bare Ru(10-10), recoil ejection of Ru from the surface, kick along the outward normal to the Ru atom, which has 10 Ru-Ru bonds to the surface and lies 0.68 Å below the highest atom, 0.92 nm² cell at 0 K by r2SCAN molecular dynamics (remark: not checked against measurements; r2SCAN probably overstates the slab's magnetism) -> estimated outward kinetic energy of the ejected Ru atom after a recoil of 8.884 eV 0.30 eV, estimated outward kinetic energy of the ejected Ru atom after a recoil of 11.75 eV 3.28 eV